First-principles data

1. AgAu$_{7}$In$_{2}$Sn$_{2}$ (I4/mmm, No. 139): DFT-r2SCAN resistivity times mean free path along worst axis 35.3 ×10⁻¹⁶ Ω m²
2. Sr2RhAu3In4 (P-4m2): DFT-r2SCAN resistivity times mean free path along worst axis 46.3 ×10⁻¹⁶ Ω m²
3. CaSn (Cmcm, No. 63): DFT-r2SCAN resistivity times mean free path along worst axis 51.6 ×10⁻¹⁶ Ω m²
4. Ca7Ni4Sn13 (P4/m): DFT-r2SCAN resistivity times mean free path along worst axis 47.2 ×10⁻¹⁶ Ω m²
5. Ba2MgAu (Amm2): DFT-r2SCAN resistivity times mean free path along worst axis 39.7 ×10⁻¹⁶ Ω m²
6. Y3Co4Ge4 (Immm): DFT-r2SCAN resistivity times mean free path along worst axis 72.3 ×10⁻¹⁶ Ω m²
7. Mg$_{4}$VPt$_{5}$ (P4/mmm, No. 123): DFT-r2SCAN resistivity times mean free path along worst axis 28.5 ×10⁻¹⁶ Ω m²
8. NdIrP (I41md): DFT-r2SCAN resistivity times mean free path along worst axis 23.3 ×10⁻¹⁶ Ω m²